FeB-type YNi in Pnma; r²SCAN; Y 4d partial density of states at the Fermi level per eV per Y atom 0.76; Ni 3d partial density of states at the Fermi level per eV per Ni atom 0.33
tetragonal Co2IrRuTa2Zn2 in P-4m2; r²SCAN; Ta 5d partial density of states at the Fermi level per eV per Ta atom 0.32; Co 3d partial density of states at the Fermi level per eV per Co atom 0.28; Ru 4d partial density of states at the Fermi level per eV per Ru atom 0.34; Ir 5d partial density of states at the Fermi level per eV per Ir atom 0.18; Zn 3d partial density of states at the Fermi level per eV per Zn atom 0.010
hexagonal NbSe4W in P-6m2; r2SCAN+rVV10; Nb 4d partial density of states at the Fermi level per eV per Nb atom 0.55; W 5d partial density of states at the Fermi level per eV per W atom 0.054; Se 4p partial density of states at the Fermi level per eV per Se atom 0.042
tetragonal Ca2Ga4Pt3Rh in P-4m2; r²SCAN; Ca 3d partial density of states at the Fermi level per eV per Ca atom 0.27; Rh 4d partial density of states at the Fermi level per eV per Rh atom 0.29; Pt 5d partial density of states at the Fermi level per eV per Pt atom 0.20; Ga 4s partial density of states at the Fermi level per eV per Ga atom 0.065; Ga 4p partial density of states at the Fermi level per eV per Ga atom 0.39